First-principles data

P63/mmc WS2(0001) on R-3m KDyS2(0001) / r²SCAN+rVV10 with HSE06 band edges (remark: 4f levels left out) / valence band offset of WS2 with respect to KDyS2: -0.619 eV / conduction band offset of WS2 with respect to KDyS2: -2.28 eV
TiMo7 in P4/mmm, (211)-oriented surface / r2SCAN / work function: 3.8 eV
YB12(110)/α-W(110) / r²SCAN+rVV10 / interfacial work of separation: 5.20 J/m^2 / shortest interatomic distance across the interface: 2.22 Å / contact potential: 0.243 eV
Ge2Sb2Te5(0001)/YNbO4(010) heterojunction / r²SCAN+rVV10 with HSE06 band edges / valence band offset of Ge2Sb2Te5 with respect to YNbO4: 3.49 eV / conduction band offset of Ge2Sb2Te5 with respect to YNbO4: -1.36 eV